Simulation summary

compound, space group, method, volume [A^3/atom]
Ba2Si2Te, Fd-3m, r2SCAN, 41.6
Y2NF, R-3m, r2SCAN, 15.4
Ag15CuCd8Ge8Se32, P1, HSEsol, 25.5
BiNb9O25, I-4, r2SCAN, 13.8
PdPtIn2, P4/mmm, r2SCAN, 17.6
MgBeAl2Si2N6, Cm, r2SCAN, 9.8
Ti2Nb4Cd4Al2C3, P-3m1, r2SCAN+rVV10, 15.7
YbY2HfSe6, R3, r2SCAN, 27.6